First-principles data

compound & system & theory & result \\
\hline
second transition state in the aqueous cleavage of the Ge-Ge bond of Ge(OH)-Ge at a corner of a ten-atom cage cut from germanium and capped with H, as on a (111) face (a cluster model of germanium) by F⁻ & 3 further explicit waters, etchant at 1 mol/L, direct path with no adduct; at this point: H transfer & ωB97M-V/SMD//B3LYP-D4 & intrinsic atomic orbital (IAO) charge on the Ge center 0.96 e; intrinsic atomic orbital (IAO) charge of the departing germanium -0.10 e \\
TS3, aqueous H2O2 oxidation of Ge-Si in Ge(OH)F2-SiH3 (SiGe cluster model) & 3 further explicit waters, etchant at 1 mol/L, multistep oxidation; at this point: Si-O forms, Si-O breaks and 2 H transfers & ωB97M-V/SMD//B3LYP-D4 & intrinsic atomic orbital (IAO) charge on the Ge center 0.99 e; intrinsic atomic orbital (IAO) charge of the departing silicon 1.02 e \\
second intermediate in the aqueous cleavage of the Ge-Ge bond of Ge(OGeH3)2(GeH3)-GeH3 (a cluster model of germanium under its native oxide) by water & 3 further explicit waters, in pure water, associative path; at this point: with the bond broken and a new group on the center & ωB97M-V/SMD//B3LYP-D4 & intrinsic atomic orbital (IAO) charge on the Ge center 1.31 e; intrinsic atomic orbital (IAO) charge of the departing germanium -0.38 e \\
second intermediate in the aqueous cleavage of the Ge-Ge bond of GeH2(OH)-GeH3 (a cluster model of germanium) by water (helped by NH3) & 3 further explicit waters, etchant at 1 mol/L, associative path; at this point: with the bond broken and a new group on the center & ωB97M-V/SMD//B3LYP-D4 & intrinsic atomic orbital (IAO) charge on the Ge center 1.16 e; intrinsic atomic orbital (IAO) charge of the departing germanium -0.39 e \\